Calculated properties

[HSE06 on r2SCAN geometries] Fd-3m diamond doped to a level of 5.5×10²¹/cm³ by replacing 3.12% of its C with As, periodically repeated neutral dopants, lattice constants fixed at the undoped r2SCAN values, no SOC (remark: this method missed its lab check): Drude effective mass of the dopant-free host with as many conduction electrons, modelled with rigid bands = 0.467 m₀, rigid-band unscreened plasma energy of the pristine host at equal electron density = 4.05 eV
[TASK on r2SCAN geometries] InAlP2 (P-4m2) with Si replacing 6.25% of the P atoms, i.e. 1.4×10²¹ Si atoms per cm³, ordered alloy phase, periodic dopants in the neutral charge state, undoped r2SCAN lattice vectors, spin-orbit effects omitted (remark: the same calculation in HSE06 missed its lab check): hole optical effective mass (undoped host, same hole concentration, jellium background) = 0.684 m₀, unscreened intraband plasma energy ħω_p of the undoped host cell charged with an equal number of holes in jellium = 1.66 eV